amorphous SiO2 surface bearing 4.1 OH groups per nm², reaction MoF6 → MoF5* + F* at a full inhibitor layer of acetylacetone (enol) (bound by Hacac → C5H7O2* + H*; 0.7 per nm²), 1.45 nm² periodic slab, gas held at 10 Pa
functional: transition-state theory on optB88-vdW//r2SCAN+rVV10
remark: not checked against measurements; from a constrained structure, not a true saddle; one patch of a glass that a learned potential made; the slab has a lower form; with estimated vibrations
log10 of the forward rate constant from the adsorbed state (s⁻¹) at 400 °C: 4.3

NH2/NH-terminated amorphous Si3N4 (4.3 NH2/nm², 4.3 NH/nm²), reaction [C5H7O2]* + Ru(EtCp)(NC4H4) → EtCp* + [C5H7O2]Ru(NC4H4) (Ru(EtCp)(NC4H4) = (ethylcyclopentadienyl)(pyrrolyl)ruthenium) at a full inhibitor layer of acetylacetone (enol) (bound by Hacac + NH2* → C5H7O2* + NH3; 3.4 per nm²), 1.16 nm² periodic slab, gas held at 10 Pa
functional: transition-state theory on ωB97M-V//r2SCAN+rVV10
remark: not checked against measurements; from a constrained structure, not a true saddle; its edge-sharing tetrahedra may be unusually reactive; one patch of a glass that a learned potential made; the slab has a lower form; with estimated vibrations
log10 of the forward rate constant from the adsorbed state (s⁻¹) at 250 °C: -62.7